Calculated properties

CsRbTeSe [P3m1] by PBEsol → elastic constant C33 17.83 GPa, elastic constant C44 7.86 GPa, Poisson's ratio (Hill average) 0.280, longitudinal speed of sound in a polycrystal 2.361 km/s, transverse speed of sound in a polycrystal 1.306 km/s, elastic Debye temperature 122.8 K
BaAuZn2Sn [I4mm] by HSE06 → elastic constant C33 81.02 GPa, elastic constant C44 28.81 GPa, Poisson's ratio (Hill average) 0.292, longitudinal speed of sound in a polycrystal 3.377 km/s, transverse speed of sound in a polycrystal 1.830 km/s, elastic Debye temperature 209.2 K
Na₅PS [P4/mmm] by PBEsol → elastic constant C33 43.20 GPa, elastic constant C44 25.69 GPa, Poisson's ratio (Hill average) 0.223, longitudinal speed of sound in a polycrystal 5.312 km/s, transverse speed of sound in a polycrystal 3.172 km/s, elastic Debye temperature 374.1 K
CaNi3Zn2 [P6/mmm] by PBEsol → elastic constant C33 236.0 GPa, elastic constant C44 67.29 GPa, Drude plasma energy (mean over directions) 4.684 eV, Drude plasma energy (in the basal plane) 3.155 eV, Drude plasma energy (along c) 6.777 eV, resistivity times mean free path, ρλ (mean over directions) 11.50 10⁻¹⁶ Ω m²
La₅YIn₂N₂ [I4/mmm] by HSE06 → elastic constant C33 138.3 GPa, elastic constant C44 53.30 GPa, Poisson's ratio (Hill average) 0.223, longitudinal speed of sound in a polycrystal 4.621 km/s, transverse speed of sound in a polycrystal 2.757 km/s, elastic Debye temperature 305.7 K
HfSnSe₂Te₂ [P-3m1] by HSE06+D3(BJ) → elastic constant C33 52.70 GPa, elastic constant C44 17.76 GPa, Poisson's ratio (Hill average) 0.236
CuInSiGeO₆ [R3] by PBEsol → elastic constant C33 273.9 GPa, elastic constant C44 88.47 GPa, highest zone-centre vibration of the computed cell 720.2 cm⁻¹, energy of mixing from CuInGe2O6 and CuInSi2O6 in the R3 structure 5.762 meV/atom, Poisson's ratio (Hill average) 0.269, longitudinal speed of sound in a polycrystal 7.013 km/s
PtZn₃ [P6₃/mmc] by PBEsol → elastic constant C33 221.6 GPa, elastic constant C44 44.74 GPa, Poisson's ratio (Hill average) 0.359, longitudinal speed of sound in a polycrystal 4.227 km/s, transverse speed of sound in a polycrystal 1.979 km/s, elastic Debye temperature 276.6 K
Ti₄MoCu₃ [P4mm] by PBEsol → elastic constant C33 209.8 GPa, elastic constant C44 70.87 GPa, Poisson's ratio (Hill average) 0.343, longitudinal speed of sound in a polycrystal 5.633 km/s, transverse speed of sound in a polycrystal 2.751 km/s, elastic Debye temperature 379.6 K
Sc₃AgGa₂ [P4/mmm] by PBEsol → elastic constant C33 92.93 GPa, elastic constant C44 67.83 GPa, Poisson's ratio (Hill average) 0.358, longitudinal speed of sound in a polycrystal 4.669 km/s, transverse speed of sound in a polycrystal 2.197 km/s, elastic Debye temperature 278.1 K
Ba₂Al₃Ag [R-3m] by PBEsol → elastic constant C33 84.03 GPa, elastic constant C44 30.02 GPa, Drude plasma energy (mean over directions) 4.082 eV, Drude plasma energy (in the basal plane) 3.920 eV, Drude plasma energy (along c) 4.389 eV, resistivity times mean free path, ρλ (mean over directions) 18.12 10⁻¹⁶ Ω m²
Ti₅Pt₃ [P-4m2] by PBEsol → elastic constant C33 381.2 GPa, elastic constant C44 74.48 GPa, Poisson's ratio (Hill average) 0.306, longitudinal speed of sound in a polycrystal 5.248 km/s, transverse speed of sound in a polycrystal 2.774 km/s, elastic Debye temperature 372.3 K